Relaxed structures from a DFT study of the gas-phase abstraction Rh(Me-amd)(CO)2 + Cl → Rh(CH3NC(CH3)NCH2)(CO)2 + HCl; Me-amd: N,N'-dimethylacetamidinate

They can include metastable forms and fragments. Learned potentials proposed many of the starting structures.

The reactants' complex (6 C, 1 Cl, 9 H, 2 N, 2 O and 1 Rh atoms, doublet), relaxed in ωB97X-D3(BJ):
21
pbc="F F F"
Rh 0.084 -0.511 -1.53
C 2.276 -0.47 0.759
H 3.108 -0.779 0.111
H 2.692 0.187 1.541
H 1.852 -1.37 1.238
N 1.29 0.229 -0.042
C 0.22 0.8 0.512
C 0.03 1.014 1.98
H 0.985 1.211 2.484
H -0.401 0.089 2.399
H -0.661 1.842 2.179
N -0.71 1.02 -0.417
C -2.095 1.262 -0.061
H -2.556 0.379 0.416
H -2.187 2.124 0.619
H -2.661 1.5 -0.973
C -1.345 -0.819 -2.785
O -2.237 -1.015 -3.457
C 1.246 -1.843 -2.3
O 1.932 -2.664 -2.675
Cl -0.863 -2.185 0.004
